DFT results

* amorphous-phase InGaZnO4, O atom (bonded to 2 In and 1 Zn; to 2 In, 1 Ga and 1 Zn without the defect; 3.02 Å from the defect) at an O vacancy holding one H (charge -1; as H on metal; the missing O was bonded to 1 In, 2 Ga and 1 Zn; nearest metals Ga at 2.0 Å, Zn at 2.0 Å, Ga at 2.2 Å, In at 2.4 Å and Zn at 3.3 Å): DFT-r2SCAN (remark: not checked against measurements; a learned potential made the glass; it may ionize in a larger cell; metals trap two of the electrons, and in HSE06 such forms are almost never as stable as charge +1; without the cell's charged background, about 0.2 eV higher per unit of positive charge; with the core hole its sign may differ) ΔEB(O 1s, initial state) with respect to the pristine-film O average -0.29 eV, initial-state O 1s core-level shift (CLS) from the same atom's binding energy in the pristine structure -0.28 eV